Computed values

YAl₃ (P6₃/mmc), random distribution of aluminum vacancies, concentration 8% on the aluminum sublattice, 6.2 per 100 sites overall
functional: DFT-PBEsol
typical distance from Y to the nearest Y: 4.18 Å
typical distance from Y to the nearest Al: 3.01 Å
typical distance from Al to the nearest Al: 2.74 Å